Task: estimate the r²SCAN and r²SCAN+rVV10 result for the silver indium gallium selenide Ag2InGaSe4 (I-4, tetragonal).
Answer: electronic contribution to the dielectric constant 8.01, ε_ion 2.84, index of refraction (n) 2.83, double refraction 0.005, sub-bandgap reflectance 0.228 and high-frequency polarizability α∞ 34.8 Å³ per formula unit